First-principles data

1. orthorhombic Al5 Mo1 Ru6 [Immm], (001) surface plane, 19.0 Å slab: HISS D(E) averaged from about 0.2 eV below to about 0.2 eV above EF 0.294 states/eV per atom
2. monoclinic S2 Sc3 Se2 [C2/m], (001) surface plane, 6.4 Å slab: DFT-PBEsol D(E) averaged from about 0.2 eV below to about 0.2 eV above EF 0.380 states/eV per atom
3. Mg2RhAu [P4/mmm]: r²SCAN+D3(BJ)-ATM D(E) averaged from about 0.2 eV below to about 0.2 eV above EF 0.270 states/eV per atom, average electron speed at the Fermi level 6.929 10⁵ m/s
4. trigonal Ge1 Pd1 Pt1 [P3m1], (11-20) surface plane, 6.1 Å slab: DFT (LDA) D(E) averaged from about 0.2 eV below to about 0.2 eV above EF 0.590 states/eV per atom
5. tetragonal Cu1 Mo1 Ni2 [P4/mmm], (110) surface plane, 7.3 Å slab: DFT-HSE06 (remark: doubtful) D(E) averaged from about 0.2 eV below to about 0.2 eV above EF 0.441 states/eV per atom
6. Al1 Mg1 Zr1, (10-10)-oriented film, thickness ≈ 14 Å, indices referred to the ordered cell: DFT-HSE06 (remark: doubtful: the average over energy may be far from the value at the Fermi level itself, and can even change the other way) D(E) averaged from about 0.2 eV below to about 0.2 eV above EF 0.646 states/eV per atom
7. trigonal Ba1 La1 P2 Pd2 [P-3m1], (11-20) surface plane, 6.3 Å slab: r²SCAN+SOC D(E) averaged from about 0.2 eV below to about 0.2 eV above EF 0.663 states/eV per atom
8. YTaAl [P4/nmm]: HSE12 D(E) averaged from about 0.2 eV below to about 0.2 eV above EF 0.362 states/eV per atom